DFT results

According to HSE06, an O vacancy defect adjacent to Zr incorporated on the Hf sublattice in monoclinic HfO₂ (charge +1, spin 1/2, on the O site with 3 Hf at a mean 2.08 Å, about C1 symmetry, nucleus: Zr with 6 O at 2.03 to 2.24 Å, part of the defect and with the most spin) (remark: the isotropic part is numerically unsure by about 3 MHz; the isotropic part lacks core polarization) has an A(⁹¹Zr) principal value (smallest in magnitude) of -68.2 MHz, an intermediate-magnitude principal value of the ⁹¹Zr hyperfine tensor of -76.3 MHz and a ⁹¹Zr principal hyperfine coupling constant of largest magnitude of -116 MHz.